Simulation summary

HSE06 on r2SCAN geometries run on a-InGaZnO4 obtained at a quenching rate of 3 K ps⁻¹, Zn atom (with a share of the trapped electrons; neighbours O at 1.95, 1.97 and 2.02 Å; nearest metal Ga at 2.54 Å; 1.49 Å from the defect) at an O vacancy (charge 0; the missing O was bonded to 1 In, 1 Ga and 2 Zn; nearest metals Ga at 1.5 Å, Zn at 1.5 Å, In at 2.2 Å, Zn at 2.5 Å and Zn at 3.6 Å) (remark: such values missed their lab check; a learned potential made the glass; the sign means little, as η is near 1) finished: C_Q(⁶⁷Zn) = 11.3 MHz, asymmetry parameter of the nuclear quadrupole interaction = 0.93